AgHgAuS₂ (P1̄); r2SCAN+rVV10; atomic volume 22.7 A^3/atom
LiSr₂GeN₂ (P2₁/m); r2SCAN+rVV10; net magnetic moment μ 0.00 μ_B/atom
LiMgSn₄ (P4/mmm); DFT-PBE; density 5.73 g/cc; E_hull (compound itself excluded from the hull) 43 meV/atom; atomisation energy per atom 2.75 eV per atom; total density of states (TDOS) at E_F 0.43 per eV per atom
Be(OH)F (Pna2₁), gap: G0W0; the Bethe-Salpeter equation (on r2SCAN's bands); Bethe-Salpeter binding energy E_b of the first singlet exciton 1.564 eV; splitting between the lowest singlet and the lowest bright exciton 13 meV; splitting between the lowest singlet and the first non-dark singlet 13 meV; total oscillator strength of the lowest bright exciton 2.45 per nm³; oscillator strength of the first bright exciton along its strongest polarization direction 7.3 per nm³; singlet–triplet exchange splitting of the lowest exciton 376.0 meV